Calculated properties

LiSb3O4Br2 [Amm2], +1% biaxial strain in the (100) plane; r²SCAN+D4+SOC (remark: doubtful: the result may have an error that comes from the set-up or the analysis); average electron effective mass 0.59 m_0
MnCoAl2 [P4/mmm, #123]; GGA-PBEsol; element-resolved orbital moment for the most magnetic element 0.021 μ_B
Zr5Ni4Al [P4/m, #83], uniaxial strain ∥ [110]: -1.6%; EAM (force field); average volume per atom 16.9 Å3/atom
RhCo4Ga5 [P4/mmm]; GGA-PBEsol; lowest zone-centre optic mode frequency (negative when imaginary) 73.14 1/cm
TiPtSe4 [P2/m, #10]; vdW-DF-C09; N(E) within ~0.2 eV of EF 0.260 states/eV per atom
Sn2PtS3Se3 [P3m1], +1.6% biaxial strain in the (0001) plane, other dimensions held; HSE06+D3; theoretical band gap 0.93 eV
Sr2PtIn3Ga4 [P-4m2]; HSE; theoretical band gap 0.00 eV
NbSn3S2Se6 [P2/m, #10]; rev-vdW-DF2; average volume per atom 24.8 Å3/atom
Ta4NbC4 [I4/m, #87]; GGA-PBEsol; formation enthalpy -0.69 eV per atom
open-framework Si (Si24) [Cmcm], +1.6% uniaxial strain along [001]; GFN1-xTB (tight binding); hole conductivity effective mass (directional harmonic mean) 0.448 m_0; energy relative to the unstrained structure 1.746 meV/atom; σ_uniaxial (tensile > 0) 1.469 GPa; vs expt.: unstrained Si (Fd-3m): hole mass = 0.49 m_e (300 K)
NaCuMnSe2 [Cm], -0.8% biaxial strain in the (001) plane; r²SCAN; net magnetization 0.00 Bohr magnetons per atom
CrIr [P4/mmm, #123]; GAM (remark: doubtful: a missing or small moment may come from starting with too little spin, or none); bulk modulus B0 287 GPa
Sc4CoCu3 [P4/mmm, #123], (001) biaxial strain, ε∥ = -3.6%, ε⊥ = 0; GGA-PBEsol (remark: doubtful); net magnetization 0.03 Bohr magnetons per atom
Ba2Ga2O5 [Ima2, #46], lattice parameters set to Ba2In2O5 values; r²SCAN; strong optical absorption onset E_onset at 10 μm⁻¹ 3.884 eV; R at 589 nm 13.39 %; index of refraction at 589 nm 2.104; extinction coefficient at 589 nm 0.285; index of refraction at 193 nm 2.001; extinction coefficient at 193 nm 0.770
MoRh3Co2 [P-6m2]; DFT-LDA; N(E) within ~0.2 eV of EF 1.027 states/eV per atom; spin polarization near the Fermi level -17.52 %; maximum spin magnetic moment on a single atom 1.708 μ_B
TiCoCu [I4mm], at 2.5 GPa; GGA-PBEsol; N(E) within ~0.2 eV of EF 0.775 states/eV per atom; average Fermi velocity 2.087 10⁵ m/s; spin polarization near the Fermi level -8.25 %; maximum spin magnetic moment on a single atom 0.400 μ_B